Simulation summary

When tetragonal CaMg$_2$Au$_2$ (I4/mmm) is calculated with PBEsol+D3(BJ), the DOS near E$_F$ (about ±0.2 eV) is 0.443 states/eV per atom.
When HfZr3Si2Ge2 (Pm) (on the lattice of HfTi3Si2Ge2) is calculated with r²SCAN, the DOS near E$_F$ (about ±0.2 eV) is 0.202 states/eV per atom.
We ran r²SCAN+SOC on monoclinic Ca$_2$ZnSb$_2$ (C2/m) (-1% biaxial strain in the (010) plane) and found that its DOS near E$_F$ (about ±0.2 eV) is 0.073 states/eV per atom.
We ran GGA-PBEsol on orthorhombic Fe$_2$Pd$_5$ (Immm) (on the lattice of Fe2Co5) and found that its DOS near E$_F$ (about ±0.2 eV) is 0.849 states/eV per atom, its spin polarization near E$_F$ is 16.22 % and its maximum local spin moment is 2.566 μB.
We ran rev-vdW-DF2 on TiMnTe4 (C2/m) (at 4 GPa) and found that its DOS near E$_F$ (about ±0.2 eV) is 0.618 states/eV per atom, its spin polarization near E$_F$ is -15.43 % and its maximum local spin moment is 2.615 μB.
When BaMg2Au2 (I4/mmm) (+0.75% uniaxial strain along [001]) is calculated with DFT-LDA, the DOS near E$_F$ (about ±0.2 eV) is 0.460 states/eV per atom, the ΔE vs. the undeformed cell is 0.235 meV per atom and the applied uniaxial stress (σ > 0 for tension) is 0.439 GPa.
We ran r²SCAN+rVV10 on Zr2TaTe6 (C2/m) (+4.5% shear strain between [100] and [010]) and found that its DOS near E$_F$ (about ±0.2 eV) is 0.432 states/eV per atom.
When monoclinic Ti$_6$C$_3$N (C2) is calculated with HSE, the DOS near E$_F$ (about ±0.2 eV) is 0.362 states/eV per atom.
When orthorhombic BaSrCuP$_2$ (Cmc2$_1$) (-1% biaxial strain in the (001) plane) is calculated with GGA-PBEsol, the DOS near E$_F$ (about ±0.2 eV) is 0.599 states/eV per atom, the ΔE vs. the undeformed cell is 1.448 meV per atom and the mean biaxial stress (tension positive) is -0.838 GPa.
We ran r²SCAN on cubic Cu$_3$SbS$_4$ (P$\bar{4}$3m) (-3% biaxial strain in the (110) plane) and found that its DOS near E$_F$ (about ±0.2 eV) is 0.166 states/eV per atom, its ΔE vs. the undeformed cell is 2.696 meV per atom and its mean biaxial stress (tension positive) is -1.292 GPa.
When tetragonal LaRhPdSbAs (P4/nmm) (-4.5% biaxial strain in the (001) plane, other dimensions held) is calculated with r²SCAN+rVV10 (remark: doubtful), the DOS near E$_F$ (about ±0.2 eV) is 0.346 states/eV per atom.
When hexagonal YGe$_2$ (P6/mmm) is calculated with GGA-PBEsol, the DOS near E$_F$ (about ±0.2 eV) is 0.455 states/eV per atom and the average band velocity magnitude at E$_F$ is 6.991 10⁵ m/s.
We ran vdW-DF3-opt1 on orthorhombic Rb$_2$WClI$_2$Br$_3$ (Fmm2) (+1% uniaxial strain along [100], other dimensions held) and found that its DOS near E$_F$ (about ±0.2 eV) is 1.217 states/eV per atom.
We ran DFT-LDA on Sc5AsO4 (Immm) and found that its DOS near E$_F$ (about ±0.2 eV) is 0.483 states/eV per atom.
We ran AM05 on LaZn2GaAl (Imm2) (+1% biaxial strain in the (001) plane, other dimensions held) and found that its DOS near E$_F$ (about ±0.2 eV) is 0.299 states/eV per atom.
When rhombohedral SnCd$_4$Se$_4$Te (R3m) (+1.6% biaxial strain in the (0001) plane) is calculated with r²SCAN, the DOS near E$_F$ (about ±0.2 eV) is 0.125 states/eV per atom, the ΔE vs. the undeformed cell is 3.511 meV per atom and the mean biaxial stress (tension positive) is 1.545 GPa.
When ScMnSnN (P-6m2) is calculated with GGA-PBEsol, the DOS near E$_F$ (about ±0.2 eV) is 0.468 states/eV per atom, the spin polarization near E$_F$ is -32.96 % and the maximum local spin moment is 2.981 μB.
We ran GGA-PBEsol on cubic Y$_2$PdAg (Fm$\bar{3}$m) and found that its DOS near E$_F$ (about ±0.2 eV) is 0.727 states/eV per atom, its average band velocity magnitude at E$_F$ is 5.122 10⁵ m/s, its G$_{Hill}$ is 29.96 GPa, its Hill-averaged Young's modulus is 80.62 GPa, its C$_{11}$ is 121.4 GPa and its C$_{12}$ is 69.99 GPa.
We ran r²SCAN on tetragonal SrCaCd$_2$O$_4$ (I4/mmm) (on the lattice of SrCaCu2O4) and found that its DOS near E$_F$ (about ±0.2 eV) is 0.129 states/eV per atom.
When Ta2FeZn (P4/mmm) is calculated with AM05, the DOS near E$_F$ (about ±0.2 eV) is 0.807 states/eV per atom and the average band velocity magnitude at E$_F$ is 3.108 10⁵ m/s.
When rhombohedral VHg (R$\bar{3}$m) is calculated with LDA+SOC (remark: not the ground state), the DOS near E$_F$ (about ±0.2 eV) is 1.443 states/eV per atom and the maximum local spin moment is 0.001 μB.
We ran MS-PBEl on Pt5NiGe3 (Amm2) (at 12 GPa) and found that its DOS near E$_F$ (about ±0.2 eV) is 0.253 states/eV per atom.
We ran r²SCAN on monoclinic Zr$_2$PtNiSi$_4$ (Pm) (+3% biaxial strain in the (100) plane) and found that its DOS near E$_F$ (about ±0.2 eV) is 0.486 states/eV per atom, its ΔE vs. the undeformed cell is 17.97 meV per atom and its mean biaxial stress (tension positive) is 5.960 GPa.
When hexagonal Y$_3$Pt$_2$Ag$_3$ (P$\bar{6}$2m) is calculated with TPSS, the DOS near E$_F$ (about ±0.2 eV) is 0.688 states/eV per atom.